r²SCAN+rVV10 run on AgIn3P2Se2(0 0 1) slab (P-4m2, No. 115) finished: electron affinity (semilocal DFT) = 4.78 eV, ionisation energy I at the semilocal level = 5.21 eV
r²SCAN+rVV10 run on potassium terbium selenide KTbSe4 (P4/nbm, No. 125), (0 0 1) face (remark: 4f levels left out) finished: electron affinity (semilocal DFT) = 0.60 eV, ionisation energy I at the semilocal level = 1.34 eV
r²SCAN+rVV10 run on bismuth gallium telluride BiGaTe (Pnma, No. 62), (0 0 1) face finished: electron affinity (semilocal DFT) = 4.20 eV, ionisation energy I at the semilocal level = 4.98 eV
r²SCAN+rVV10 run on KAg2AsSe4(1 0 1) slab (I-42m, No. 121) (remark: about 1.1 eV more on a face of like energy) finished: electron affinity (semilocal DFT) = 3.47 eV, ionisation energy I at the semilocal level = 3.66 eV
r²SCAN+rVV10 run on K3BP2(1 1 -1) slab (C2/c, No. 15) (remark: about 0.9 eV less on a face of like energy) finished: electron affinity (semilocal DFT) = 1.21 eV, ionisation energy I at the semilocal level = 3.22 eV
r²SCAN run on SrAlSiN3(1 0 0) slab (P2_1, No. 4) finished: electron affinity (semilocal DFT) = -0.41 eV, ionisation energy I at the semilocal level = 3.49 eV
r²SCAN+rVV10 run on lanthanum iridium oxide La6IrO12 (R-3, No. 148), (0001) face finished: electron affinity (semilocal DFT) = 4.26 eV, ionisation energy I at the semilocal level = 5.41 eV
r²SCAN+rVV10 run on Er2SiI2(0001) slab (R-3m, No. 166) (remark: 4f levels left out) finished: electron affinity (semilocal DFT) = 4.45 eV, ionisation energy I at the semilocal level = 4.54 eV
r²SCAN+rVV10 run on Lu2O2S(01-11) slab (P-3m1, No. 164) finished: electron affinity (semilocal DFT) = 2.25 eV, ionisation energy I at the semilocal level = 5.73 eV
r²SCAN+rVV10 run on Cu2InBSe4(1 0 1) slab (I-4, No. 82) finished: electron affinity (semilocal DFT) = 4.25 eV, ionisation energy I at the semilocal level = 5.24 eV
r²SCAN run on CaMgGeO4(1 0 0) slab (Pnma, No. 62) finished: electron affinity (semilocal DFT) = -0.26 eV, ionisation energy I at the semilocal level = 4.18 eV
r²SCAN+rVV10 run on SrGe7N10(0 1 0) slab (Pc, No. 7) (remark: a learned potential puts a cut that couldn't be used 0.29 J/m² lower) finished: electron affinity (semilocal DFT) = 2.92 eV, ionisation energy I at the semilocal level = 5.72 eV